DFT results

GGA-PBEsol gives Si diffusion along the Σ3 (111)[1-10] symmetric tilt grain boundary in bcc W (remark: the same calculation in r2SCAN missed its lab check) a migration energy of the Si interstitial or interstitialcy along [1-10] of 2.34 eV and a migration energy of the Si interstitial or interstitialcy along [11-2] of 2.34 eV.